Computed values

LDA on r²SCAN+rVV10 geometries gives a freestanding (101)-oriented tetragonal Hf$_{0.5}$Zr$_{0.5}$O$_2$ (P42/nmc) thin film with a thickness of 6 cation layers (indexed on a 3.6 × 3.6 × 5.2 Å cell, Hf and Zr in alternate planes, bare, doped with 1 Ta for Hf and 1 N for O per 45 Å² cell, dopants in the outermost cation layer) (remark: not checked against measurements; the doped film is only metastable) an energy of solution with monoclinic TaON as reactant and monoclinic HfO$_2$ as product of 0.285 eV per Ta and a doping-induced shift of the dopant-side vacuum level relative to the far-side vacuum level of 0.22 eV.